Q: What does harmonic transition-state theory on optB88-vdW//rev-vdW-DF2 give for the loss of one Br atom from adsorbed BHBr2 to the Mo(321) surface, leaving BHBr* and Br* (remark: the same calculation in rev-vdW-DF2 missed its lab check on barriers)?
A: The log10 of the forward rate constant in s⁻¹ at 200 °C is 12.6, the log10 of the forward rate constant in s⁻¹ at 300 °C is 12.6, the log10 of the forward rate constant in s⁻¹ at 400 °C is 12.6, the log10 kb (s⁻¹ per site, unit coverages) at 300 °C is 2.3 and the log10 of the reactive sticking coefficient at 300 °C is 0.0.

Q: What does harmonic transition-state theory on RPBE//rev-vdW-DF2 give for the loss of one H atom from adsorbed CH2NHC to the Ru(10-11) surface, leaving CHNHC* and H*?
A: The log10 of the forward rate constant in s⁻¹ at 200 °C is 9.2, the log10 of the forward rate constant in s⁻¹ at 300 °C is 9.9, the log10 of the forward rate constant in s⁻¹ at 400 °C is 10.4 and the log10 kb (s⁻¹ per site, unit coverages) at 300 °C is 7.2.

Q: What does harmonic transition-state theory on r2SCAN+rVV10//rev-vdW-DF2 give for the reaction AlCl3F* → AlCl3* + F* on Al/Ir-terminated IrAl(110) (remark: the same calculation in rev-vdW-DF2 missed its lab check on barriers; a lower path, on which other bonds change too, may exist; only an estimate, as no saddle converged)?
A: The log10 of the forward rate constant in s⁻¹ at 200 °C is 2.4, the log10 of the forward rate constant in s⁻¹ at 300 °C is 4.2, the log10 of the forward rate constant in s⁻¹ at 400 °C is 5.5 and the log10 kb (s⁻¹ per site, unit coverages) at 300 °C is 7.9.

Q: What does harmonic transition-state theory on optB88-vdW//rev-vdW-DF2 give for the reaction Rh(acac)(CO)2* + O* → Rh(CO)2* + CH3C(O)2CHC(CH3)O* on Rh(111) (acac: acetylacetonate) (remark: the same calculation in rev-vdW-DF2 missed its lab check on barriers; the saddle is only one stage's, and another may be higher; DFT didn't follow the whole path)?
A: The log10 k_fwd (s⁻¹ per site, unit coverages) at 200 °C is -4.3, the log10 k_fwd (s⁻¹ per site, unit coverages) at 300 °C is -1.2, the log10 k_fwd (s⁻¹ per site, unit coverages) at 400 °C is 1.0 and the log10 kb (s⁻¹ per site, unit coverages) at 300 °C is 9.8.